Computed values

The point defect Va_Te^0 (next to 3 Ga and 1 Li) in rhombohedral lithium gallium telluride LiGaTe2 [R3m] (supercell of 28 atoms) was studied in LDA, where its density of states within about 0.4 eV of the Fermi energy equals 0.258 states/eV per atom.

The point defect Ga_As^0 in rhombohedral GaAlAsBi [R3m] (supercell of 28 atoms) was studied in r2SCAN, where its density of states within about 0.4 eV of the Fermi energy equals 0.206 states/eV per atom.

Within PBEsol, the point defect Sb_Si in fluorite-type CoSi2 (1-in-16 replacement) is found to have a density of states within about 0.4 eV of the Fermi energy of 0.320 states/eV per atom.

The point defect W_Mo (next to 4 Mo and 8 Ru) in orthorhombic Mo3Ru5 intermetallic [Pmm2] (biaxially strained by +3% in the (001) plane ({10-10} in parent hexagonal indices), 1 out of 12 replaced) was studied in optB86b-vdW, where its density of states within about 0.4 eV of the Fermi energy equals 1.013 states/eV per atom.

Within PBE, orthorhombic cobalt platinum silicide CoPtSi2 [Pmc21] is found to have a density of states within about 0.4 eV of the Fermi energy of 0.262 states/eV per atom, a G_Hill of 94.92 GPa, an E_Hill of 243.5 GPa and a Poisson's ratio (Hill) of 0.283.

Within r2SCAN, a (11-20)-oriented surface of hexagonal NiS (6.8 Å thick film) is found to have a density of states within about 0.4 eV of the Fermi energy of 0.937 states/eV per atom.

Within PBE, hexagonal titanium germanide Ti5Ge3 [P63/mcm] is found to have a density of states within about 0.4 eV of the Fermi energy of 0.720 states/eV per atom.

The point defect Zn_Cu (site 3 of 3) in trigonal AuCuSn2 intermetallic [P3m1] (1-in-9 replacement) was studied in PBEsol (remark: doubtful), where its density of states within about 0.4 eV of the Fermi energy equals 0.318 states/eV per atom.

Within rev-vdW-DF2, hexagonal titanium molybdenum telluride TiMoTe4 [P-6m2] is found to have a density of states within about 0.4 eV of the Fermi energy of 0.423 states/eV per atom.

The point defect Va_S^0 in trigonal SnPtSSe3 [P3m1] (supercell of 24 atoms) was studied in LDA, where its density of states within about 0.4 eV of the Fermi energy equals 0.224 states/eV per atom.

TaMoSe4 [C2/m] was studied in LDA (remark: doubtful), where its density of states within about 0.4 eV of the Fermi energy equals 0.481 states/eV per atom.

Within PBE, the point defect Nb_Hf in rock-salt HfC (with 25% niobium) (remark: doubtful) is found to have a density of states within about 0.4 eV of the Fermi energy of 0.211 states/eV per atom.

K substituting for Sr in SrPd2PAs [P4mm] (25% K) was studied in PBE, where its density of states within about 0.4 eV of the Fermi energy equals 0.398 states/eV per atom.

monoclinic TiNbSe2Te2 [Pm] was studied in optB88-vdW, where its density of states within about 0.4 eV of the Fermi energy equals 0.549 states/eV per atom.

A 2D slab of ScIn2Al3S3Te6 was studied in PBE, where its density of states within about 0.4 eV of the Fermi energy equals 0.279 states/eV per atom.

Within LDA, the point defect O_N (site 3 of 3) in monoclinic Ti6CN5 [C2/m] (with 10% oxygen) is found to have a density of states within about 0.4 eV of the Fermi energy of 0.389 states/eV per atom.

Within GFN1-xTB (tight binding), the point defect P_C (site 1 of 6) in trigonal TaSi5C6 [P3m1] (with 4.17% phosphorus) (remark: doubtful: the average over energy may be far from the value at the Fermi level itself, and can even change the other way) is found to have a density of states within about 0.4 eV of the Fermi energy of 0.223 states/eV per atom.

The point defect Ti_W in trigonal tungsten molybdenum nitride WMo3N4 [P-3m1] (1-in-4 replacement) was studied in PBEsol, where its density of states within about 0.4 eV of the Fermi energy equals 0.398 states/eV per atom.

The point defect Al_Hg (next to 1 Se and 5 Te) in monoclinic SnHgSeTe [Pm] (-1.6% biaxial strain in the (100) plane ({100} in the parent tetragonal cell), 1/8 doping) was studied in LDA, where its density of states within about 0.4 eV of the Fermi energy equals 0.333 states/eV per atom.

The point defect Cr_V in tetragonal ScVSi2S2 [P4mm] (1-in-4 replacement) was studied in PBE, where its density of states within about 0.4 eV of the Fermi energy equals 0.415 states/eV per atom, its spin polarization around the Fermi energy equals 33.84 %, its total spin moment per cell equals 3.729 μB and its largest local magnetic moment (spin contribution) equals 2.198 μB.

cubic indium telluride In3Te4 [Fd-3m] was studied in r2SCAN+D3(BJ)-ATM, where its density of states within about 0.4 eV of the Fermi energy equals 0.327 states/eV per atom.

Ni3Zn3Ge2 [Pmm2] was studied in LDA, where its density of states within about 0.4 eV of the Fermi energy equals 0.424 states/eV per atom.

The point defect Pd_Pt in tetragonal Pt2Ru3 intermetallic [I4/mmm] (10% Pd-doped, under -0.8% (001) epitaxial strain) was studied in PBE, where its density of states within about 0.4 eV of the Fermi energy equals 1.114 states/eV per atom.

Within LDA, a neutral Ni vacancy (site 4 of 4) in Pt3Ni5Si8 [Cm] (32-atom cell) is found to have a density of states within about 0.4 eV of the Fermi energy of 0.301 states/eV per atom.